First-principles data

r²SCAN+rVV10 predicts that a neutral S vacancy defect (VS) in Ga2TeS2 (I41md, No. 109) has a vacancy-induced change in total magnetic moment of 0.00 Bohr magnetons. DFT (LDA) gives the (20-21) facet of hafnium tantalum aluminum carbide (HfTaAlC) (P-6m2, No. 187) a specific surface energy of 2.5 J/m^2.